{"compound": "rhombohedral CeGa3(BO3)4", "space_group": "R32", "method": "HSE06", "magnitude of the largest Ce magnetic moment within atomic spheres [μB]": 0.94}
{"compound": "monoclinic LiSnI4", "space_group": "C2/m", "method": "r2SCAN+rVV10", "closest Li–I contact distance [Å]": 2.94, "closest Sn–I contact distance [Å]": 2.96}
{"compound": "CaY3Al2", "space_group": "Pmma", "method": "r2SCAN", "atomic volume [Å^3/atom]": 27}
{"compound": "orthorhombic KSc2F7", "space_group": "Cmmm", "method": "r2SCAN", "rigidity modulus [GPa]": 38.1, "modulus of elasticity [GPa]": 99.0, "Poisson's ratio": 0.30, "density [g/cc]": 3.11, "bulk modulus −V(∂P/∂V) [GPa]": 80.5, "elastic anisotropy index Aᵁ": 2.2}
{"compound": "monoclinic Ta2MoSeS5", "space_group": "Cm", "method": "r2SCAN+rVV10", "C46 [GPa]": 3.3}
{"compound": "Y2PdAu8", "space_group": "Immm", "method": "HSE06", "calculated bandgap [eV]": 0.0}
{"compound": "monoclinic K2TlPaSe4", "space_group": "P2/m", "method": "r2SCAN+rVV10", "energy offset between the first and second valence bands [eV]": 0.75}
{"compound": "monoclinic Rb2CeO3", "space_group": "C2/m", "method": "r2SCAN", "formation energy from the elements [eV/atom]": -2.6}